Tl2SiSe3 in P-1, triclinic
functional: HSEsol
calculated least direct gap: 2.17 eV
density: 6.57 g/cm³
energy above competing phases: -8 meV/atom
measured: density 6.49 g/cm³ (triclinic, X-ray density)

PaNTe in Pmmn, orthorhombic
functional: r2SCAN+rVV10
density: 7.89 g/cm³
energy above competing phases: 349 meV/atom
cohesive energy: 6.17 eV/atom

Rb2Pd3S4 in Fmmm
functional: GGA-PBE
density: 4.37 g/cm³
energy above competing phases: -84 meV/atom
cohesive energy: 3.52 eV/atom

PbCuNiF6 in P21
functional: r²SCAN
magnetic moment: 0.00 μB per atom